Co–Lu pair (neutral atoms, isolated), lowest-lying state found, measured from the free-atom dissociation limit
functional: scalar-relativistic MP2
remark: not checked against measurements; far from CCSD(T), as second order isn't enough
pair potential V(r) at r = 1.6 Å: -3.289 eV
pair potential V(r) at r = 1.8 Å: -5.856 eV
pair potential V(r) at r = 2 Å: -5.779 eV

Sc–Xe pair (neutral atoms, isolated), lowest-lying state found, measured from the free-atom dissociation limit
functional: scalar-relativistic Hartree-Fock
remark: not checked against measurements
pair potential V(r) at r = 0.25 Å: 11484.8 eV
pair potential V(r) at r = 0.3 Å: 7401.5 eV
pair potential V(r) at r = 0.35 Å: 5006.6 eV
pair potential V(r) at r = 0.4 Å: 3531.0 eV
pair potential V(r) at r = 0.45 Å: 2577.8 eV
pair potential V(r) at r = 0.5 Å: 1921.5 eV

an isolated pair of neutral H and Pd atoms, lowest electronic state found, relative to the separate atoms
functional: scalar-relativistic r²SCAN
remark: not checked against measurements
pair potential V(r) at r = 0.25 Å: 602.7 eV
pair potential V(r) at r = 0.3 Å: 412.7 eV
pair potential V(r) at r = 0.35 Å: 288.8 eV
pair potential V(r) at r = 0.4 Å: 204.2 eV
pair potential V(r) at r = 0.45 Å: 145.7 eV
pair potential V(r) at r = 0.5 Å: 104.8 eV

Mn–Ga pair (neutral atoms, isolated), lowest-lying state found, measured from the free-atom dissociation limit
functional: scalar-relativistic ωB97M-V
remark: not checked against measurements
pair potential V(r) at r = 1.2 Å: 40.09 eV
pair potential V(r) at r = 1.3 Å: 25.85 eV
pair potential V(r) at r = 1.4 Å: 16.74 eV
pair potential V(r) at r = 1.5 Å: 10.90 eV
pair potential V(r) at r = 1.6 Å: 7.106 eV
pair potential V(r) at r = 1.8 Å: 3.021 eV

an isolated pair of neutral W and Hg atoms, lowest electronic state found, relative to the separate atoms
functional: scalar-relativistic CCSD(T)
remark: not checked against measurements; lacks spin-orbit coupling, which matters here; less sure, as one determinant describes the pair poorly
pair potential V(r) at r = 1.8 Å: 11.74 eV

Mn–As pair (neutral atoms, isolated), lowest-lying state found, measured from the free-atom dissociation limit
functional: scalar-relativistic Hartree-Fock
remark: not checked against measurements
pair potential V(r) at r = 2 Å: 1.973 eV
pair potential V(r) at r = 2.2 Å: 0.539 eV

an isolated pair of neutral Br and Os atoms, lowest electronic state found, relative to the separate atoms
functional: scalar-relativistic PBE0
remark: not checked against measurements; lacks spin-orbit coupling, which matters here
pair potential V(r) at r = 1.8 Å: 1.543 eV
pair potential V(r) at r = 2 Å: -1.940 eV
pair potential V(r) at r = 2.2 Å: -2.933 eV

B–Pb pair (neutral atoms, isolated), lowest-lying state found, measured from the free-atom dissociation limit
functional: scalar-relativistic Hartree-Fock
remark: not checked against measurements; lacks spin-orbit coupling, which matters here
pair potential V(r) at r = 0.8 Å: 144.9 eV
pair potential V(r) at r = 0.9 Å: 91.30 eV
pair potential V(r) at r = 1 Å: 59.22 eV
pair potential V(r) at r = 1.1 Å: 39.17 eV
pair potential V(r) at r = 1.2 Å: 26.17 eV
pair potential V(r) at r = 1.3 Å: 17.48 eV